First-principles data

| formula | system | functional | remark | result |
|---|---|---|---|---|
| amorphous Ta₂O₅ film surface with an areal OH density of 4.7/nm² | reaction C5H13O3Si* + H* → C5H14O3Si at a full inhibitor layer of trimethoxy(propyl)silane (bound by Si(nPr)(OMe)3 + H* → SiC5H13O2* + CH4O; 1.6 per nm²), 1.27 nm² supercell | transition-state theory on HSE06-D3(BJ)//r2SCAN+rVV10 | r2SCAN+rVV10 missed its lab check on layers' densities and losses; one patch of a glass that a learned potential made; other bonds change too; the slab has a lower form | Arrhenius activation energy for product desorption into the gas phase at 250 °C 1.88 eV; lg(k_des/s⁻¹) for gaseous product desorption, T = 250 °C 3.0 |
| β-Si₃N₄(0001) with 6.0 OH/nm² and 6.0 NH/nm² | reaction OH* + aniline → NHPh* + H2O, 1.50 nm² supercell, gas pressure 10 Pa | transition-state theory on rev-vdW-DF2//r2SCAN+rVV10 | not checked against measurements; the slab has a lower form | Arrhenius activation energy for product desorption into the gas phase at 250 °C 0.35 eV; lg(k_des/s⁻¹) for gaseous product desorption, T = 250 °C 11.8 |
| amorphous InGaZnO₄ film surface with an areal OH density of 6.9/nm² | reaction Ru(tmm)(CO)3 → Ru(tmm)(CO)2* + CO (Ru(tmm)(CO)3 = tricarbonyl(trimethylenemethane)ruthenium), 1.16 nm² supercell, gas pressure 10 Pa | transition-state theory on optB88-vdW//r2SCAN+rVV10 | not checked against measurements; one patch of a glass that a learned potential made; the slab has a lower form; with estimated vibrations | Arrhenius activation energy for product desorption into the gas phase at 250 °C 0.15 eV; lg(k_des/s⁻¹) for gaseous product desorption, T = 250 °C 12.5 |
| methylated amorphous SiO₂ with 2.8 × 10¹⁴ Si-CH₃/cm² and 1.4 × 10¹⁴ OH/cm² (SiOCH model) | reaction O-H* + Ru(EtCp)(dmpd) → O-Ru(EtCp)* + Hdmpd (Ru(EtCp)(dmpd) = (2,4-dimethylpentadienyl)(ethylcyclopentadienyl)ruthenium) at a full inhibitor layer of bis(dimethylamino)dimethylsilane (bound by SiMe2(NMe2)2 + H* → SiC4H12N* + C2H7N; 0.7 per nm²), 1.45 nm² supercell, gas pressure 10 Pa | transition-state theory on HSE06-D3(BJ)//r2SCAN+rVV10 | not checked against measurements; one patch of a glass that a learned potential made; the slab may have a lower form; with estimated vibrations | Arrhenius activation energy for product desorption into the gas phase at 250 °C 1.38 eV; lg(k_des/s⁻¹) for gaseous product desorption, T = 250 °C 6.4 |
| amorphous TiO₂ film surface with an areal OH density of 4.1/nm² | reaction O-H* + HfCp(OMe)3 → O-Hf(C5H5)(OMe)2* + MeOH (HfCp(OMe)3 = (cyclopentadienyl)trimethoxohafnium), 1.46 nm² supercell, gas pressure 10 Pa | transition-state theory on r2SCAN+rVV10 | not checked against measurements; one patch of a glass that a learned potential made; with estimated vibrations | Arrhenius activation energy for product desorption into the gas phase at 250 °C 1.40 eV; log10 A (s⁻¹) for desorption of the gaseous product at 250 °C 18.4; lg(k_des/s⁻¹) for gaseous product desorption, T = 250 °C 4.9 |
| monoclinic ZrO₂(1̄11), hydroxylated (4.5 bridging OH per nm²) | reaction O-H* + Si(nPr)(OMe)3 → O-Si(nPr)(OMe)2* + MeOH (Si(nPr)(OMe)3 = trimethoxy(propyl)silane), 1.33 nm² supercell, gas pressure 10 Pa | transition-state theory on ωB97M-V//r2SCAN+rVV10 | not checked against measurements | Arrhenius activation energy for product desorption into the gas phase at 250 °C 0.78 eV; lg(k_des/s⁻¹) for gaseous product desorption, T = 250 °C 9.2 |
| amorphous Al₂O₃ film surface with an areal OH density of 7.2/nm² | reaction O-H* + Hf(OiPr)4 → O-Hf(OiPr)3* + iPrOH (Hf(OiPr)4 = tetraisopropoxohafnium), 2.22 nm² supercell, gas pressure 10 Pa | transition-state theory on optB88-vdW//r2SCAN+rVV10 | not checked against measurements; an upper limit; one patch of a glass that a learned potential made; the slab has a lower form | Arrhenius activation energy for product desorption into the gas phase at 250 °C 0.71 eV; lg(k_des/s⁻¹) for gaseous product desorption, T = 250 °C 11.1 |
| clean (100) surface of TiN | reaction [C6H5S]* + Ru(tmm)(CO)3 → [C6H5S]Ru(tmm)(CO)2* + CO (Ru(tmm)(CO)3 = tricarbonyl(trimethylenemethane)ruthenium) at a full inhibitor layer of benzenethiol (bound by PhSH → C6H5S* + ½ H2; 2.8 per nm²), 1.78 nm² supercell, gas pressure 10 Pa | transition-state theory on r2SCAN+rVV10 | not checked against measurements; the separated products may be too high; with estimated vibrations | Arrhenius activation energy for product desorption into the gas phase at 250 °C 0.77 eV; log10 A (s⁻¹) for desorption of the gaseous product at 250 °C 15.8; lg(k_des/s⁻¹) for gaseous product desorption, T = 250 °C 8.3 |
| wurtzite CoO(0001) with 5.7 bridging OH per nm² (a model of cobalt's native oxide) | reaction C2H3O2* + H2 → AcOH + H* at a full inhibitor layer of acetic acid (bound by AcOH + OH* → C2H3O2* + H2O; 5.7 per nm²), 1.40 nm² cell, gas at 10 Pa | transition-state theory on r2SCAN+rVV10 | this method missed its lab check on layers' densities and losses | Arrhenius activation energy for product desorption into the gas phase at 250 °C 1.44 eV; log10 A (s⁻¹) for desorption of the gaseous product at 250 °C 17.4; lg(k_des/s⁻¹) for gaseous product desorption, T = 250 °C 3.6 |
| a-Si₂N₂O surface with 1.7 NH₂ nm⁻², 3.4 OH nm⁻² and 3.4 NH nm⁻² | reaction NH2* + aniline → NHPh* + NH3, 1.18 nm² supercell, gas pressure 10 Pa | transition-state theory on HSE06-D3(BJ)//r2SCAN+rVV10 | not checked against measurements; its edge-sharing tetrahedra may be unusually reactive; one patch of a glass that a learned potential made; the slab has a lower form | Arrhenius activation energy for product desorption into the gas phase at 250 °C 0.29 eV; lg(k_des/s⁻¹) for gaseous product desorption, T = 250 °C 12.1 |
| Si(100)-(2×1), with one H on each dimer atom | reaction Si-H* + HfCl4 → Si-Cl* + HfHCl3, 1.18 nm² cell, gas at 10 Pa | transition-state theory on r2SCAN+rVV10 | not checked against measurements | Arrhenius activation energy for product desorption into the gas phase at 250 °C 0.58 eV; log10 A (s⁻¹) for desorption of the gaseous product at 250 °C 17.4; lg(k_des/s⁻¹) for gaseous product desorption, T = 250 °C 11.9 |
| amorphous HfO₂ film surface with an areal OH density of 6.7/nm² | reaction O-H* + Ru(EtCp)2 → O-Ru(EtCp)* + EtCpH (Ru(EtCp)2 = bis(ethylcyclopentadienyl)ruthenium) at a full inhibitor layer of aniline (bound by aniline + OH* → C6H6N* + H2O; 4.2 per nm²), less one molecule per cell,, 1.19 nm² supercell, gas pressure 10 Pa | transition-state theory on ωB97M-V//r2SCAN+rVV10 | not checked against measurements; one patch of a glass that a learned potential made; with estimated vibrations | Arrhenius activation energy for product desorption into the gas phase at 250 °C 0.76 eV; lg(k_des/s⁻¹) for gaseous product desorption, T = 250 °C 11.3 |